DFT results

Hf$_{3}$Pd$_{2}$Al$_{3}$ (P$\bar{6}$2m, no. 189), -3% uniaxial strain along [1-100], other dimensions held; r2SCAN; average nearest-neighbour interatomic distance: 2.714 Å; shortest Hf–X distance (X in the first shell): 2.698 Å; distance from hafnium to the furthest atom in its first coordination sphere: 3.321 Å
MnFe9CoPt (I4/mmm), I4/mmm order with 0% unlike pairs; MACE-MPA-0 (machine-learned potential); ΔE vs. P4mm order: 1.446 meV per atom